{"formula": "Pt3SSe3Te2", "sg": "P3m1", "xc": "PBE+D3(BJ)", "remark": "doubtful", "density of states within about 0.2 eV of the Fermi energy [states/eV per atom]": 0.303}